Calculated properties

At the optB88-vdW//r2SCAN+rVV10 level, the reaction Ru(chd)(CO)3 → C9H7O3Ru* + H* (by C-H scission; Ru(chd)(CO)3 = tricarbonyl(1,3-cyclohexadiene)ruthenium) on native copper oxide modeled as Cu₂O(100) with 5.6 bridging OH nm⁻² (1.43 nm² cell) (remark: r2SCAN+rVV10 missed its lab check on barriers; a lower path may exist) shows an activation barrier relative to the adsorbed state of 1.99 eV and an apparent activation energy relative to the separated reactants of 1.19 eV.
At the HSE06-D3(BJ)//r2SCAN+rVV10 level, the reaction B2H6 → B2H5* + H* on Si0.5Ge0.5(100)-(2×1), with one Cl on each dimer atom (1.22 nm² cell) (remark: r2SCAN+rVV10 missed its lab check on barriers; a lower path may exist; one random arrangement of the alloy) shows an activation barrier relative to the adsorbed state of 1.98 eV and an apparent activation energy relative to the separated reactants of 1.77 eV.
At the HSE06-D3(BJ)//r2SCAN+rVV10 with a CCSD(T) cluster correction level, the reaction SiH3CH3(g) → SiH3* + CH3* (dissociative adsorption) at the two atoms of one dimer (bare Si and bare Si) on otherwise H-passivated Si(001)-2×1 surface (2.36 nm² cell) (remark: r2SCAN+rVV10 missed its lab check on barriers) shows an Ea from the adsorbed state of 1.47 eV, a TS energy vs. separated reactants of 1.02 eV, an Ea,rev of 3.39 eV and a max(Ej − Ei) over all states i and later states j of the reaction path of 1.47 eV.
At the RPBE//r2SCAN+rVV10 level, the reaction Al(CH3)3(g) → Al(CH3)2* + CH3* (dissociative adsorption; Al(CH3)2 goes to the P atom and CH3 to the Ga atom) at two bonded surface atoms (bare Ga and bare P) on pristine (110) facet of GaP (1.25 nm² cell) (remark: r2SCAN+rVV10 missed its lab check on barriers) shows an activation energy Ea measured from the adsorbed state of -0.11 eV, an energy of the transition state with respect to the infinitely separated reactants of -0.17 eV, an Ea,rev of 0.02 eV and an overall barrier Eb (biggest climb from any state to a downstream state in the energy diagram) of 0.00 eV.
At the RPBE//r2SCAN+rVV10 level, the etch step (*Ge)GeCl3 + Cl(g) → *Ge• + GeCl4(g) (Cl• breaking the last Ge-Ge back bond; once the site has reacted with 2 Cl2) on Ge(100)-(2×1), with one Cl on each dimer atom (1.28 nm² cell) (remark: r2SCAN+rVV10 missed its lab check on barriers; includes the strain of a crowded layer; semilocal DFT tends to lower or remove radicals' barriers) shows an Ea from the adsorbed state of 0.39 eV, an Ea,rev (from the adsorbed products) of 4.81 eV and an overall barrier height with desorption, max(Ej − Ei) for state j after state i of 0.39 eV.
According to optB88-vdW//r2SCAN+rVV10, the reaction C7H5O2* + H* → PhCOOH at a full inhibitor layer of benzoic acid (bound by PhCOOH + NH2* → C7H5O2* + NH3; 4.3 per nm²) on amorphous Si₃N₄ surface with 4.3 NH₂ nm⁻² and 4.3 NH nm⁻² (1.16 nm² cell) (remark: r2SCAN+rVV10 missed its lab check on layers' densities and losses; its edge-sharing tetrahedra may be unusually reactive; one patch of a glass that a learned potential made; the saddle may be that of another motion; the slab has a lower form) has an activation energy of 2.32 eV.
At the RPBE//r2SCAN+rVV10 level, the reaction O-Hf(C5H5)(NMe2)2* + H2O → O-Hf(C5H5)(NMe2)(OH)* + HNMe2 (co-reactant's ligand exchange; following O-H* + HfCp(NMe2)3 → O-Hf(C5H5)(NMe2)2* + HNMe2; the grafted Hf is bonded to one O and one OH of the surface) on hydroxyl-terminated hexagonal La₂O₃(0001) with a surface OH density of 10.0 nm⁻² (1.20 nm² cell) (remark: r2SCAN+rVV10 missed its lab check on barriers; the barrier may be largely the molecule's release from another site) shows an Ea from the adsorbed state of 0.31 eV, a TS energy vs. separated reactants of -0.01 eV and a reverse barrier from an intermediate of 0.13 eV.
At the ωB97M-V//r2SCAN+rVV10 level, the reaction SiH4 → SiH3* + H* on dried amorphous SiO2, with strained, exposed Si and 1.4 free OH per nm² (1.45 nm² cell) (remark: r2SCAN+rVV10 missed its lab check on barriers; one patch of a glass that a learned potential made; the slab has a lower form) shows an activation barrier relative to the adsorbed state of 0.45 eV and an apparent activation energy relative to the separated reactants of 0.11 eV.
At the r2SCAN+rVV10 level, the reaction HfCl4 → HfCl3* + Cl* (dissociative adsorption) on bare InAs(110) (1.57 nm² cell) (remark: this method missed its lab check on barriers) shows an Ea from the adsorbed state of 0.54 eV, a TS energy vs. separated reactants of -0.70 eV, an Ea,rev of 0.12 eV and a max(Ej − Ei) over all states i and later states j of the reaction path of 0.54 eV.
According to HSE06-D3(BJ)//r2SCAN+rVV10, the reaction [C6H6N]* + MoOCl4 → Cl* + [C6H6N]MoOCl3 at a full inhibitor layer of aniline (bound by aniline + OH* → C6H6N* + H2O; 4.5 per nm²) on amorphous Al2O3 with 7.2 OH per nm² (1.11 nm² cell) (remark: not checked against measurements; a higher saddle may lie on the way; from a constrained structure, not a true saddle; its electronic state is in doubt; one patch of a glass that a learned potential made; the adsorbed precursor is ionized, so this holds only at about one per cell; the constraint may raise the top; the slab has a lower form) has an activation barrier relative to the adsorbed state of 3.31 eV.
At the HSE06-D3(BJ)//r2SCAN+rVV10 level, the reaction MoO2Cl* + H2 → (MoO2Cl·H2)* (with its H-H bond parted) on amorphous MoO3 with 4.1 OH per nm² (a model of molybdenum's native oxide), carrying the product of O-H* + MoO2Cl2 → O-MoO2Cl* + HCl (1.46 nm² cell) (remark: not checked against measurements; a structure isn't fully relaxed; one patch of a glass that a learned potential made; the path was followed in a higher electronic state; the precursor's own reaction is doubtful) shows an activation barrier relative to the adsorbed state of 1.74 eV and an apparent activation energy relative to the separated reactants of 1.70 eV.
At the RPBE//r2SCAN+rVV10 level, the reaction Ru(C6H6)(chd) → Ru(chd)* + C6H6* (and then C6H6 leaves to the gas; Ru(C6H6)(chd) = (benzene)(1,3-cyclohexadiene)ruthenium) on clean (100) surface of TiN (1.16 nm² cell) (remark: r2SCAN+rVV10 missed its lab check on barriers; a higher saddle may lie on the way; the adsorbed molecule has a nearly broken bond) shows an activation barrier relative to the adsorbed state of 0.32 eV.